Simulation summary

## 4H-SiC (P63mc), silicon-site gold, 4H polytype, charge -2, spin 1/2, on the hexagonal site of Si, about Cs symmetry, nucleus: C with 4 Si at 1.87 to 1.90 Å, 4.76 Å from the atom with the most spin, mean of 2 alike
HSE06 hybrid DFT results
A(¹³C) principal value (smallest in magnitude): 8.54 MHz
¹³C hyperfine principal value A_2 (intermediate in magnitude): 8.62 MHz
¹³C hyperfine tensor eigenvalue with the largest absolute value: 23.9 MHz
core contribution to A_iso(¹³C): -5.61 MHz